Simulation summary

According to r2SCAN-D4//ωB97X-D3(BJ), the gas-phase dissociative ionization e⁻ + Hf(OMe)3(SMe) → Hf(OMe)2(SMe) + OCH3⁺ (rearranged) + 2 e⁻ (remark: not checked against measurements) has a thermodynamic threshold energy at 0 K of 12.41 eV.

According to r2SCAN+rVV10, the reaction Ga-O + HF → Ga-F + H-O of one molecule with one Ga-O bond in amorphous InGaZnO4 (at one 1.9 Å bond picked as typical, with the attacked Ga bonded to 5 O, and the leaving O to 1 Ga and 3 In at angles of 95°, 97° and 134° to the bond, before the molecule comes) (remark: a learned potential made the glass) has an attacked-Ga Bader charge of 1.94 e and a QTAIM charge of the leaving O atom of -1.31 e.

At the scalar-relativistic ωB97M-V level, an isolated Cd⁰–Hf⁰ atom pair (lowest electronic state found, relative to the separate atoms) (remark: not checked against measurements) shows an interatomic potential at 0.4 Å of 7750.9 eV, an interatomic potential at 0.45 Å of 5350.0 eV, an interatomic potential at 0.5 Å of 3772.2 eV, an interatomic potential at 0.6 Å of 2028.1 eV, an interatomic potential at 0.7 Å of 1159.0 eV and an interatomic potential at 0.8 Å of 677.9 eV.

According to LAK on r2SCAN geometries, an In atom (bonded to 4 O; to 5 O without the defect; 3.44 Å from the defect) at interstitial H (charge +1; as a hydroxyl; nearest metals Zn at 2.2 Å, Ga at 2.5 Å, Ga at 2.8 Å, Zn at 2.8 Å and In at 3.0 Å) in amorphous In-Ga-Zn-O (In:Ga:Zn = 3:1:2) (remark: such values missed their lab check, which had only other elements; a learned potential made the glass) has a ¹¹⁵In NQCC (C_Q) of 105 MHz.

At the transition-state theory on rev-vdW-DF2//r2SCAN+rVV10 level, the reaction O-H* + Ti(NMe2)4 → O-Ti(NMe2)3* + HNMe2 (Ti(NMe2)4 = tetrakis(dimethylamido)titanium) at a full inhibitor layer of aniline (bound by aniline + OH* → C6H6N* + H2O; 2.7 per nm²) on amorphous TiO2 with 4.1 OH per nm² (1.46 nm² cell, gas at 10 Pa) (remark: not checked against measurements; one patch of a glass that a learned potential made; the top may be a constrained point on the way into the layer; with estimated vibrations) shows an Arrhenius activation energy for reaction from the adsorbed state (250 °C) of 0.63 eV, a log10 of the first-order rate constant for reaction of the adsorbed species, in s⁻¹, at 250 °C of 2.1 and a lg of the reactive collision probability at the surface at 250 °C of -8.0.

At the HISS level, an interstitial O2 molecule in amorphous Ga-Zn oxide (Ga:Zn = 1:2) (at a site beside a void where it rests at charge 0 as a triplet O2 molecule, with O bonded to no metal, and O bonded to no metal, Fermi level at the conduction band minimum, against O2 gas) (remark: a learned potential made the glass; not checked against measurements, and a related check on crystals missed; without dispersion; one site in one model) shows an E_f (q = 0) of 0.25 eV.

According to HSE06 on r2SCAN+rVV10 geometries, Gd in place of Zr at the 180° domain wall on (010) in polar orthorhombic (Pca21) ZrO2 (with the tetragonal pattern reversed and the polar layers in register, which is locally Pbca, charge -1, defect at (0, 0, 0) of the non-polar parent's cell, one defect per 54 Å² of wall, wall moving with oxygen crossing the cation plane) (remark: not checked against measurements) has a DW migration barrier, defect-free, same wall area of 0.768 eV.

At the optB88-vdW//rev-vdW-DF2 level, the reaction Ru(CH3C(O)CHC(CH2)O)(acac)* → Ru(acac)* + CH3C(O)CHC(CH2)O* on Ru(0001) (acac: acetylacetonate) (remark: this method puts whole depositions too far uphill) shows a reaction energy with each species adsorbed separately of 0.26 eV.

According to ωB97X-D3(BJ), gaseous RhI(CO)2 has a permanent electric dipole moment (μ) of 3.03 D.

At the DFT-HSE06 level, wz-AlN:Ga,Lu with 16.7% Ga and 16.7% Lu as percentages of all cation sites (stress-free, one quasi-random Al32Ga8Lu8N48 cell) (remark: not checked against measurements) shows a cell length a of 3.224 Å and a lattice constant c of 5.091 Å.

At the HSE06+D3(BJ)//r2SCAN+rVV10 level, Co4 adsorbed on CH3-terminated α-cristobalite SiO2(101) (4.9 Si-CH3/nm²) (lowest form found, unreacted with the surface) (remark: the same calculation in r2SCAN+rVV10 missed its lab check; rests on an intact structure that is metastable against reacting with the surface; the program warned about an electronic state) shows an Eb = [n E_adatom/slab − E_cluster/slab − (n − 1) E_slab]/n of 1.03 eV.

At the DFT-r2SCAN level, one extra H2O molecule (intact or dissociated into two OH groups) in amorphous In-Ga-Zn-O (In:Ga:Zn = 1:1:4) (at a site beside a void where it rests at charge 0 as two hydroxyls, with O bonded to In at 2.12 Å, In at 2.23 Å, and O bonded to Zn at 1.97 Å, In at 2.20 Å, Zn at 2.43 Å) (remark: a learned potential made the glass; not checked against measurements, and a related check on crystals missed; one site in one model; includes a lasting rearrangement of the glass) shows an energy change on splitting the molecule into two hydroxyl groups of -0.52 eV.